- Ba3Sn3N4 in C2, without spin polarization: r²SCAN E_f -0.48 eV/atom